DFT results

We ran ωB97M-V//r²SCAN+rVV10 on the etch step CH3Cl(g) → CH3 (on 1 O) + Cl (on 1 Zr) (CH3Cl breaking its C-Cl bond) on bare m-ZrO2(-111) surface (1.33 nm² slab cell) (remark: not checked against measurements) and found that its E_ads before reaction (negative = bound) is -0.79 eV and its reaction energy relative to the separated reactants is -1.58 eV.
When C on O's site next to interstitial F in alpha-quartz SiO2 [P3221] (charge -1) is calculated with DFT (r2SCAN), the Bader charge of one O atom 3.3 Å from the defect center is -1.62 e, the O Bader charge (mean of 2 atoms, 3.4 Å from defect centre) is -1.62 e and the Bader charge of one Si atom 3.6 Å from the defect center is 3.23 e.
When an SnS-type monolayer of SnS (at +4% strain along the armchair axis with the other axis held, uniform polarization reversal at fixed lattice) is calculated with DFT (LDA) (remark: not checked against measurements), the ferroelectric switching barrier is 22.52 meV per 4-atom cell.
When Sb substituting for Se in free-standing monolayer 1T-PtSe2 is calculated with rev-vdW-DF2 (remark: a lower bound, as the guest's own compounds aren't counted; not checked against measurements), the defect formation energy in the neutral charge state, Pt-rich limit, elemental solid Sb reference is 0.52 eV and the defect formation energy in the neutral charge state, Se-rich limit, elemental solid Sb reference is 0.96 eV.
When As_N at an a-type edge threading dislocation in hexagonal GaN [P6_3mc, #186] (Burgers vector 1/3⟨11-20⟩, line along [0001], glide plane (1-100), core structure: 5/7 ring, one defect per 10.4 Å of line) is calculated with DFT (r2SCAN) (remark: this method missed its lab check in Si), the dislocation binding energy (positive = attractive), EF at 51% of the gap above the VBM, charge +2 at the core and 0 in the bulk is 2.90 eV, the Eb to the dislocation (q = +1, Eb > 0 attractive) is 4.08 eV and the Eb to the dislocation (q = 0, Eb > 0 attractive) is 2.63 eV.
We ran hybrid DFT (HSE06) on Sb-for-S substitution in a freestanding 2H-phase WS2 monolayer (remark: not checked against measurements) and found that its neutral formation energy referenced to solid Sb and α-S is 2.88 eV.
We ran r²SCAN+rVV10 on a Si atom (in C3H9Si; bonded to 3 C, and to O of the surface) of the adsorbed product of the step O-H* + SiMe3(NMe2) → O-SiMe3* + HNMe2 on hydroxylated hexagonal La2O3(0001), with 10.0 OH per nm² (coverage 0.83 per nm²) (remark: one of several forms of this termination; the surface is metastable, as it has a lower form; the product may have lower forms) and found that its d_min(Si–C) is 1.87 Å, its length of the longest silicon–carbon bond is 1.89 Å, its interatomic distance of the Si-O bond (adsorbate to substrate) is 1.62 Å and its height above the topmost non-hydrogen atom of the adsorbate-free surface is 1.5 Å.
We ran r²SCAN+rVV10 on the reaction Ru(tmm)(CO)3 → Ru(tmm)(CO)2* + CO* (Ru(tmm)(CO)3 = tricarbonyl(trimethylenemethane)ruthenium) at a full inhibitor layer of aniline (bound by aniline → C6H6N* + ½ H2; 4.5 per nm²), less one molecule per cell, on pristine TiN(100) (in-plane cell area 1.78 nm²) (remark: not checked against measurements; from a constrained structure, not a true saddle) and found that its saddle-point energy relative to the isolated reactants is 0.20 eV, its Ea from the adsorbed state is 0.63 eV and its transition-state energy difference between the inhibited and uninhibited surfaces (inhibited − uninhibited, each at its best site) is 0.97 eV.
We ran r²SCAN+rVV10//rev-vdW-DF2 on CO(ads) on tetragonal MoSi2(112), Si termination (slab cell with a surface area of 1.24 nm²) (remark: not checked against measurements; at best metastable in rev-vdW-DF2; lies above a mixture of thinner and denser layers in rev-vdW-DF2) and found that its coverage-averaged adsorption energy at 12.9/nm², per adsorbate, negative when stable is -0.44 eV.
When the Ni_Ga defect in beta-Ga2O3 (charge -1, spin 1, on the Ga site with 6 O at a mean 2.00 Å, about Cs symmetry, nucleus: O with 3 Ga at 1.84 to 2.03 Å and 1 Ni at 2.06 Å, 2.06 Å from the atom with the most spin) is calculated with hybrid DFT (HSE06), the local p-channel spin population (PAW-sphere projection) is 0.033 electrons.
We ran scalar-relativistic LDA on the Nb + La system (two neutral atoms in free space) (lowest state found, E(AB) − E(A) − E(B)) (remark: not checked against measurements) and found that its pair interaction energy at an interatomic distance of 1.4 Å is 40.65 eV, its pair interaction energy at an interatomic distance of 1.5 Å is 23.52 eV, its pair interaction energy at an interatomic distance of 1.6 Å is 12.34 eV, its pair interaction energy at an interatomic distance of 1.8 Å is 0.520 eV, its pair interaction energy at an interatomic distance of 2 Å is -3.764 eV and its pair interaction energy at an interatomic distance of 2.2 Å is -4.734 eV.
We ran CCSD(T)//PBE0-D3(BJ) on the gas-phase reaction CF2CCHCCF → CF2CCCCF + H and found that its ΔHr(T = 298 K) is 351.2 kJ mol⁻¹.
We ran rev-vdW-DF2//r²SCAN+rVV10 on SiH3(NiPr2) on hydroxylated anatase TiO2(001) with 4.7 terminal OH per nm² (undissociated, 0.78 molecules/nm²) (remark: not checked against measurements; the real surface's reconstruction is left out) and found that its E_slab+ads − E_slab − E_ads,free is -0.81 eV.
When WF6* + SiI3* -> WF5* + SiFI3* on Si-terminated tetragonal WSi2 (112) is calculated with harmonic transition-state theory on optB88-vdW//rev-vdW-DF2 (remark: the same calculation in rev-vdW-DF2 missed its lab check on barriers; DFT didn't follow the whole path; further bonds break past the saddle), the base-10 logarithm of the per-site forward rate constant in s⁻¹ at 200 °C and unit coverages is 3.3, the base-10 logarithm of the per-site forward rate constant in s⁻¹ at 300 °C and unit coverages is 4.9, the base-10 logarithm of the per-site forward rate constant in s⁻¹ at 400 °C and unit coverages is 6.0 and the log10 of the site-normalized backward rate constant in s⁻¹ at unit coverages, 300 °C is 7.7.
We ran PBE0-D3(BJ) on the gas-phase reaction NbI4 → NbI3 + I (remark: not checked against measurements) and found that its bond dissociation energy at 298 K (as an enthalpy) is 273.1 kJ mol⁻¹ and its ΔS_rxn at 298 K and 1 bar is 149 J/(mol K).
When an O atom (bonded to 3 In; 3.17 Å from the defect) at an O vacancy (charge +2; the missing O was bonded to 3 In and 1 Zn; nearest metals In at 2.1 Å, Zn at 2.2 Å, In at 2.4 Å, In at 2.9 Å and Ga at 3.0 Å) in amorphous InGaZnO4 is calculated with LAK on r²SCAN geometries (remark: such values missed their lab check; a learned potential made the glass), the NQCC C_Q for ¹⁷O is 5.24 MHz.
When La,Gd-codoped t-Hf0.5Zr0.5O2 (P42/nmc) with 3.12% La and 3.12% Gd on the cation sublattice and 1.56% of O sites vacant for charge compensation (stress-free, Hf15Zr15LaGdO63 SQS supercell, one configuration) is calculated with DFT (LDA) (remark: the same calculation in r2SCAN+rVV10 missed its lab check; the tetragonal cell is distorted, and is tetragonal only on average; the cell is held, and may deform if free; linear only in small fields), the orientationally averaged static dielectric constant, clamped cell is 33.4, the smallest eigenvalue of the static εr tensor at zero strain change is 22.5, the intermediate principal clamped static permittivity ε^S is 35.8 and the largest principal static εr at constant strain is 41.9.
When the gas-phase dissociative ionization e⁻ + Hf(NMe2)2(NEtMe) → Hf(NMe2)2 + NEtMe⁺ (rearranged) + 2 e⁻ is calculated with B2GP-PLYP-D3(BJ)//ωB97X-D3(BJ) (remark: not checked against measurements), the thermochemical onset at 0 K is 8.95 eV.
When the 90° partial dislocation of Shockley type in cubic ZnTe [F-43m, #216] (Burgers vector 1/6⟨112⟩, line along ⟨110⟩, glide plane (111), core structure: glide set, unreconstructed, dipole array with cores 20 Å apart) is calculated with DFT (r2SCAN) (remark: this method missed its lab check; the structures' cores lie at unlike spacings), the average excess core energy per unit length of the Te and Zn cores over the most stable r2SCAN structure is 0.009 eV/Å.
We ran PBE0-D3(BJ)//ωB97X-D3(BJ) on the gas-phase dissociative electron attachment e⁻ + SeO2Cl2 → SeOCl2⁻ + O (remark: not checked against measurements) and found that its thermochemical onset at 0 K is -0.70 eV.
We ran optB88-vdW//rev-vdW-DF2 on Cp adsorbed on Al-terminated θ-CuAl2(001) precovered with 10.9 Al per nm² (1.46 nm² cell) (remark: the same calculation in rev-vdW-DF2 missed its lab check on clean surfaces) and found that its E_f (vs. CH4(g), H2(g)) is 4.92 eV and its ΔE_ads relative to the clean surface (positive = weaker adsorption) is -0.01 eV.
When SiHCl3* dissociation to SiCl3* + H* at the (211) surface of rhodium is calculated with optB88-vdW//rev-vdW-DF2 (remark: the same calculation in rev-vdW-DF2 missed its lab check; it probably has a faster way to split; further bonds break past the saddle), the forward barrier Ea,fwd, referenced to the adsorbed reactant is 0.12 eV and the saddle-point energy with respect to the gaseous reactant is -0.85 eV.
When an adlayer of RuCp on Ru(10-11) (1.59 nm² cell) is calculated with rev-vdW-DF2, the Φ at 4.4 adsorbates per nm² is 4.11 eV and the mean Bader partial charge summed over each adsorbate, at 4.4 adsorbates per square nanometer is -0.04 e.
When F trapped at a vacancy of Ti in TiAl [P4/mmm] (F next to 4 Ti, one Al atom moved from its own site to a site of Ti, including the vacancy's formation, F taken from HF with release of H2, removed Ti referred to the pure element) is calculated with DFT (r2SCAN) (remark: not checked against measurements; run without spin, though r2SCAN would give the crystal moments), the heat of solution without zero-point correction is 1.77 eV and the ZPE-corrected solution energy is 1.71 eV.
When CHOH(ads) → HCO(ads) + H(ads) on Si-terminated PtSi(011) (axes b < a < c) is calculated with harmonic transition-state theory on r²SCAN+rVV10//rev-vdW-DF2 (remark: the same calculation in rev-vdW-DF2 missed its lab check on barriers), the log10(kf/s⁻¹) at 200 °C is 9.3, the log10(kf/s⁻¹) at 300 °C is 9.9, the log10(kf/s⁻¹) at 400 °C is 10.3 and the log10 of the site-normalized backward rate constant in s⁻¹ at unit coverages, 300 °C is 2.0.
When AlHCl* dissociation to AlCl* + H* on the CoAl(110) surface exposing both Al and Co is calculated with RPBE//rev-vdW-DF2, the forward barrier Ea,fwd, referenced to the adsorbed reactant is 0.02 eV.
We ran transition-state theory on HSE06-D3(BJ)//r²SCAN+rVV10 on the reaction BuPO3H2 → O2P(OH)Bu* + H* (by O-H scission; BuPO3H2 = butylphosphonic acid) on amorphous HfO2 film surface with an areal OH density of 6.7/nm² (1.19 nm² supercell, gas pressure 10 Pa) (remark: r2SCAN+rVV10 missed its lab check on sticking probabilities; a lower path may exist; one patch of a glass that a learned potential made; the product can fall back, so it assumes a further step that takes 1 s; with estimated vibrations) and found that its log10 of the site-normalized net reaction rate in s⁻¹ at 150 °C, with competing channels neglected is -0.8, its log10 of the site-normalized net reaction rate in s⁻¹ at 250 °C, with competing channels neglected is -0.9, its log10 of the site-normalized net reaction rate in s⁻¹ at 350 °C, with competing channels neglected is -1.0 and its log10 of the site-normalized net reaction rate in s⁻¹ at 450 °C, with competing channels neglected is -1.6.
When Pca2₁ Hf0.25Zr0.75O2 (σ = 0, Zr24Hf8O64 SQS (one configuration), monodomain, direction 1 = longest axis, direction 3 = +P defined from the fluorite structure) is calculated with hybrid DFT (HSE06) (remark: not checked against measurements), the elastic stiffness constant C11 is 363 GPa, the elastic stiffness constant C22 is 410 GPa, the elastic stiffness constant C33 is 402 GPa, the elastic stiffness constant C23 is 132 GPa, the elastic stiffness constant C13 is 103 GPa and the elastic stiffness constant C12 is 139 GPa.
When layered hexagonal (held flat) Al0.75Sc0.25N with Y on 8.33% of the cation sites (clamped to the wurtzite phase's (0001) plane at +1% biaxial strain, one quasi-random Al32Sc12Y4N48 cell) is calculated with DFT (r2SCAN) (remark: not checked against measurements), the cell parameter a is 3.320 Å and the unit-cell parameter c is 4.534 Å.
We ran r²SCAN-D4//ωB97X-D3(BJ) on the gas-phase ion-pair formation e⁻ + MoFCl2 → MoFCl⁺ + Cl⁻ + e⁻ (remark: not checked against measurements) and found that its thermochemical onset at 0 K is 9.20 eV.
We ran PBEsol on HSE06 geometries on Cl on C's site in 4H-SiC [P63mc] (4H polytype, charge +2, spin 1/2, on the hexagonal site of C, about Cs symmetry, nucleus: Si with 4 C at 1.88 to 1.90 Å and 1 Si at 2.62 Å, 2.62 Å from the atom with the most spin, mean of 2 alike) and found that its Voronoi spin population of the atom is 0.043 electrons.
When cubic NbC(211) surface [Fm-3m, #225] (15.6 Å slab, relaxed in the 1×1 cell, a cut that shares one atomic plane's atoms between the two sides, with C outermost on one side and Nb on the other, on the side cut with Nb outermost, for the outermost Nb atom) is calculated with DFT (r2SCAN) (remark: may depend on the slab's thickness; r2SCAN probably overstates the clean faces' magnetism), the outward displacement from the ideal bulk position is -0.20 Å, the displacement parallel to the surface from the ideal bulk site is 0.04 Å, the QTAIM atomic charge is 1.15 e and the minimum Nb-C distance is 2.095 Å.